Computed values

## Mg$_2$SnGeO$_6$ (C2/m, #12)
DFT (r2SCAN) results
formation enthalpy: -2.22 eV/atom

## Sn8As6SeS (Immm)
DFT (r2SCAN) results
formation enthalpy: -0.12 eV/atom

## Cd$_3$S$_2$Se (C2/c, #15)
PET-OMAD-S+D3(BJ) (machine-learned potential) results
formation enthalpy: -0.58 eV/atom

## Rb$_2$PdF$_3$Br (Amm2, #38)
vdW-DF3-opt1 results
remark: doubtful: it includes the strain energy of another functional's geometry
formation enthalpy: -2.06 eV/atom

## Ru$_{16}$SiGe (C2/m, #12)
DFT-PBEsol results
remark: doubtful: it relaxed to a cell whose proportions differ from the given one's by over 8%
formation enthalpy: 0.02 eV/atom

## YScO4 (Cm)
hybrid DFT (HSE06) results
formation enthalpy: -3.03 eV/atom

## Cd$_4$HgS$_4$Se (Cm, #8)
AM05 results
remark: doubtful: it includes the strain energy of another functional's geometry
formation enthalpy: -0.51 eV/atom

## Mn4NiPd5Cu2 (I4/mmm)
DFT (r2SCAN) results
formation enthalpy: -0.35 eV/atom

## La$_3$NiSi$_3$ (Imm2, #44)
SevenNet-l3i5 (machine-learned potential) results
formation enthalpy: -0.74 eV/atom

## Y$_5$Ir$_4$Ni (P4/mmm, #123)
DFT-PBEsol results
formation enthalpy: -0.67 eV/atom

## Mn$_3$FePt$_4$Ni$_5$ (Cm, #8)
DFT (r2SCAN) results
remark: not the ground state
formation enthalpy: -0.31 eV/atom

## Zr$_3$Sc$_5$Fe$_2$Co$_6$ (C2, #5)
MACE-MPA-0 (machine-learned potential) results
formation enthalpy: -0.30 eV/atom

## MgZr3N4 (I4/mmm)
DFT-PBEsol results
formation enthalpy: -1.74 eV/atom

## IrCo$_2$Al (P4/mmm, #123)
DFT (LDA) results
remark: doubtful: it includes the strain energy of another functional's geometry
formation enthalpy: -0.26 eV/atom

## Ag$_{12}$CuAu (Cmmm, #65)
WC results
remark: doubtful: it includes the strain energy of another functional's geometry
formation enthalpy: 0.01 eV/atom

## HgSiO$_3$ (R-3c, #167)
DFT (LDA) results
remark: doubtful: it includes the strain energy of another functional's geometry
formation enthalpy: -1.84 eV/atom

## Hf$_3$TiS$_3$Se$_5$ (Pm, #6), ultrathin sheet, layer number N = 1
rVV10 results
formation enthalpy: -1.28 eV/atom

## Sc5NO5 (C2/m)
SevenNet-0 (machine-learned potential) results
formation enthalpy: -3.03 eV/atom

## Co$_2$Pt$_3$Cu$_3$ (R3m, #160)
DFT (r2SCAN) results
formation enthalpy: 0.07 eV/atom

## sigma-nickel(II) pyrophosphate
DFT (r2SCAN) results
remark: not the ground state
formation enthalpy: -1.99 eV/atom

## Ba$_2$Cu$_3$O$_5$ (Cmmm, #65)
DFT-PBEsol results
formation enthalpy: -1.47 eV/atom

## Cu$_8$Sb (I4/mmm, #139)
hybrid DFT (HSE06) results
remark: doubtful: it includes the strain energy of another functional's geometry
formation enthalpy: 0.02 eV/atom

## Bi2SbTe (R-3m)
MACE-MPA-0 (machine-learned potential) results
formation enthalpy: -0.08 eV/atom

## Ti$_4$TaNbP$_2$ (Amm2, #38)
hybrid DFT (HSE06) results
formation enthalpy: -0.92 eV/atom

## TiAlCu$_3$ (R3m, #160)
MACE-MPA-0 (machine-learned potential) results
formation enthalpy: -0.14 eV/atom

## Ba$_4$CuAu$_2$ (C2/m, #12)
PET-OMat-S (machine-learned potential) results
formation enthalpy: -0.40 eV/atom

## MgTiAu$_4$ (Cmmm, #65)
DFT (r2SCAN) results
formation enthalpy: -0.52 eV/atom

## Ba2AuN2 (C2/c)
vdW-DF3-opt1 results
remark: doubtful: it includes the strain energy of another functional's geometry
formation enthalpy: -0.72 eV/atom

## K2MnI3Cl3 (Fmm2)
DFT (LDA) results
remark: doubtful: it includes the strain energy of another functional's geometry
formation enthalpy: -1.30 eV/atom

## Sc$_6$S$_5$ (C2/m, #12)
r2SCAN+SOC results
formation enthalpy: -1.96 eV/atom

## MgCu$_2$SiS$_2$TeSe (Cm, #8)
MACE-MPA-0 (machine-learned potential) results
formation enthalpy: -0.53 eV/atom

## Zr$_2$PtPd (Pmn2$_1$, #31)
optB86b-vdW results
remark: doubtful: it includes the strain energy of another functional's geometry
formation enthalpy: -0.90 eV/atom